At the r²SCAN+rVV10 level, a freestanding (001)-oriented film of θ-phase Al$_{2}$O$_{3}$ (C2/m, 2 cation layers thick) (orientation given in the axes of a 11.8 × 2.9 × 5.6 Å cell, both faces clean) (remark: not checked against measurements; the film left that phase as it relaxed, and what it became depends on the search) shows a mean cation Bader charge in cation layer 1 (counted from the surface, mean of both faces) of 2.49 e.
According to ωB97M-V with measured sublimation enthalpies and rev-vdW-DF2's formation energy of the solid, the reaction W((CH3)3CN)2(N(CH3)2)2(g) + 4 SiH3Cl(g) → WSi2(s) + 2 CH3C(CH2)CH3(g) + 2 CH3NCH2(g) + 2 SiCl2(g) + 5 H2(g) + 2 NH3(g) (remark: this method missed its lab check) has a reaction enthalpy at 298 K of 3.15 eV.
According to HSEsol, substitutional Al on the Si site (Al$_{\mathrm{Si}}$) in low quartz (silicon(IV) oxide) (lowest formation energy configuration for each q) (remark: not checked against measurements) has a transition level above valence band (0/-1) of 1.28 eV, a pressure coefficient of the transition level's height above the valence band (0/-1) of 14 meV/GPa and a pressure coefficient of the transition level's depth below the conduction band (0/-1) of 90 meV/GPa.
At the r²SCAN level, polar orthorhombic ZrO$_{2}$ (space group 29) with cation-site Sr at 6.25% and compensating O vacancies on 3.12% of the O sublattice (film orientation (001), biaxial strain +2%, alloy model: one Zr$_{30}$Sr$_{2}$O$_{62}$ SQS, domain state: single, tensor axes: 1 = long axis, 3 = P direction from the fluorite reference) (remark: not checked against measurements) shows a piezoelectric constant e33 of -2.00 C/m², a piezoelectric constant e31 of -2.94 C/m², a piezoelectric constant e32 of -2.54 C/m², a piezoelectric constant e15 of -0.89 C/m² and a piezoelectric constant e24 of 0.28 C/m².
According to transition-state theory on ωB97M-V//r²SCAN+rVV10, the reaction BuSH → SBu* + H* (by S-H scission; BuSH = butanethiol) on hydroxylated monoclinic ZrO$_{2}$ ($\bar{1}$11) surface with a bridging OH density of 4.5 nm⁻² (at a gas pressure of 10 Pa, in a 1.33 nm² simulation cell) (remark: r2SCAN+rVV10 missed its lab check on sticking probabilities; includes a rearrangement of the surface) has a log10 of the rate constant of the reaction from the adsorbed state in s⁻¹ (250 °C) of 11.0.
At the HISS level, germanium dangling bond with two Ge neighbors and one O neighbor, near the interface between Ge(001) and Al$_{2}$O$_{3}$ (0.3 Å into the Ge from interface 2, the lower (001) face of Ge against Al2O3, total charge 0, reaction: Ge• + H2 → Ge-H + H) (remark: one path at one site in one model; the released atom ends up bonded, not free; an end point may not be fully relaxed; not checked against measurements) shows an energy of the final state relative to the neutral dangling bond alone and H2 in the gas of 0.41 eV and a reaction energy from separated reactants to separated products of 1.49 eV.
According to r²SCAN+rVV10, EtSH adsorbed on Si(110), with one H on each top Si atom (molecularly adsorbed at 0.80 per nm²) has a deformation energy of the surface of 0.00 eV, a deformation energy of the adsorbate of 0.00 eV, an interaction energy of the deformed adsorbate and surface of -0.28 eV and a nonlocal dispersion term of the adsorption energy of -0.18 eV.
According to HSE, an O atom (bonded to 1 H at 0.97 Å, 1 Al at 1.88 Å and 1 Zn at 1.92 Å; bonded to the added H; 0.3 Å into the amorphous Al2O3 from the interface) at an O vacancy with added 2 H (charge +4; 0.3 Å into the amorphous InGaZn4O7 from the interface) in a stack of amorphous InGaZn$_{4}$O$_{7}$ with an amorphous Al$_{2}$O$_{3}$ overlayer (remark: one small model of the interface; includes a wider rearrangement of the stack; atoms move off their sites; the passivant doesn't stay bonded at the defect) has an intrinsic-atomic-orbital (IAO) charge of O (ground state) of -0.91 e.
According to HSE06 ΔSCF on r²SCAN+rVV10 geometries, an S atom (in SH; bonded to H, and to Zn of the surface; accepting 2 H bonds from O, donating an H bond to O) of reacted H2S (split into SH (on Zn) and H (on O)) on amorphous InGaZnO$_{4}$ bearing 6.9 OH groups per square nanometer (θ = 0.86 nm⁻²) (remark: its lab check passed, but had no case like this; one small patch, and a learned potential made the glass; the surface is metastable, as it has a lower form; other products may be lower) has a core-level S 2p3/2 binding energy (from the vacuum level of the adsorbate-free surface, calibrated to one measured line) of 166.58 eV.
According to harmonic transition-state theory on r²SCAN+rVV10//rev-vdW-DF2, SiCl$_{2}$I_ad → SiClI_ad + Cl_ad on δ-Ni$_{2}$Si (100) (Ni-terminated, axes b < a < c) (remark: the same calculation in rev-vdW-DF2 missed its lab check on barriers; a bond is so stretched that an adsorbate may be little more than its pieces) has a log10 of the forward rate constant in s⁻¹ (200 °C) of 9.4, a log10 of the forward rate constant in s⁻¹ (300 °C) of 10.0 and a log10 of the forward rate constant in s⁻¹ (400 °C) of 10.4.
According to r²SCAN-D4//ωB97X-D3(BJ), gaseous GeMeI (name: iodo(methyl)germanium) (remark: not checked against measurements) has a vertical ionization energy of 8.50 eV, an adiabatic ionization energy of 8.27 eV and an adiabatic electron affinity of 1.39 eV.
At the PBE0-D3(BJ)//ωB97X-D3(BJ) level, dissociative electron attachment to gas-phase TiCl$_{2}$(OH) yielding TiCl(OH)⁻ + Cl (remark: not checked against measurements) shows a thermochemical threshold energy at 0 K of 3.99 eV.